| compound | functional | remark | segregation energy from the energetically most favorable site in bulk molybdenum (negative if exothermic) [eV] |
|---|---|---|---|
| H diffusion along the Σ5 (001) twist grain boundary in bcc Mo | r2SCAN | this method missed its lab check | -0.91 |